Computed values

| Compound | Space group | Theory | Volume per atom [Å3/atom] |
|---|---|---|---|
| Cu4ScAl3(SO4)8 | C2/m, no. 12 | r2SCANh | 12.9 |